Calculations on HfTe (P4/nmm) with rVV10 yield a mean atomic volume of 26 Å³/atom.
Calculations on the (100) surface of Ag4Cu3 (I4mm) (7.1 Å film) with HSE06 (remark: doubtful: it includes the strain energy of another functional's geometry) yield a surface energy of 1.0 J/m^2.